Calculated properties

## Hf2CuGe in P4/mmm
MACE-MPA-0 (machine-learned potential) results
E_f: -0.32 eV per atom

## hexagonal SrHgSi in P6₃/mmc, no. 194
rev-vdW-DF2 results
E_f: -0.41 eV per atom

## trigonal MnSeF in P3m1, no. 156
hybrid DFT (HSE06) results
remark: doubtful: it includes the strain energy of another functional's geometry
E_f: -1.49 eV per atom

## KNaC2N2 in C2/c
PET-OMAD-S (machine-learned potential) results
E_f: -0.19 eV per atom

## monoclinic Lu₃CuAg₂O₆ in C2/m, no. 12
hybrid DFT (HSE06) results
E_f: -2.39 eV per atom

## cubic La₆Al₂CO in Fm3̄m, no. 225
DFT (PBEsol) results
E_f: -0.81 eV per atom

## tetragonal PbSi₄C₅ in I4̄m2, no. 119
optB88-vdW results
remark: doubtful: it includes the strain energy of another functional's geometry
E_f: 0.17 eV per atom

## Ca2CdNSb in P4/mmm
PET-MAD-S 1.6 (machine-learned potential) results
E_f: -0.90 eV per atom

## monoclinic TiSTe in C2/m, no. 12
r2SCAN+rVV10 results
E_f: -1.20 eV per atom

## monoclinic AlGa₃NAs₃ in Pm, no. 6
MACE-MPA-0 (machine-learned potential) results
E_f: -0.32 eV per atom

## tetragonal ZrTi₅N₆ in P4/mmm, no. 123
r2SCAN+SOC results
E_f: -1.91 eV per atom

## orthorhombic Al₂STe₂ in Imm2, no. 44
DFT (PBEsol) results
E_f: -0.57 eV per atom

## Sr2Zn3Al in Cm
hybrid DFT (HSE06) results
E_f: -0.22 eV per atom

## trigonal Ga₅AlP₄As₂ in P3m1, no. 156
hybrid DFT (HSE06) results
E_f: -0.34 eV per atom

## orthorhombic Ta₆TiVCo₄ in Amm2, no. 38
hybrid DFT (HSE06) results
E_f: -0.01 eV per atom

## orthorhombic CaLaSi₂ in Pmc2₁, no. 26
SOGGA results
E_f: -0.69 eV per atom

## CdZnSi2As4 in I-4
TPSS results
remark: doubtful: it includes the strain energy of another functional's geometry
E_f: -0.12 eV per atom

## hexagonal NaBrF₂ in P6₃/mmc, no. 194
r2SCAN+D3(BJ) results
E_f: -1.87 eV per atom

## tetragonal ordered Ba₀.₅Ca₀.₅Eu₂ in P4/mmm, no. 123
DFT (PBEsol) results
E_f: 0.02 eV per atom

## orthorhombic Si₂N₂O in Cmc2₁, no. 36
DFT (r2SCAN) results
E_f: -1.83 eV per atom
experiment: formation enthalpy = -925 kJ/mol (sinoite, 298.15 K)

## rhombohedral SiSTe in R3̄m, no. 166
vdW-DF-cx results
remark: doubtful: it includes the strain energy of another functional's geometry
E_f: -0.30 eV per atom

## WRu2VC4 in Pmm2
r2SCAN-L results
remark: doubtful: it includes the strain energy of another functional's geometry
E_f: 0.02 eV per atom

## tetragonal CoPt₅ in P4/mmm, no. 123
DFT (LDA) results
remark: doubtful: it includes the strain energy of another functional's geometry
E_f: -0.01 eV per atom

## ZrNb2C2 in Immm
DFT (LDA) results
E_f: -0.71 eV per atom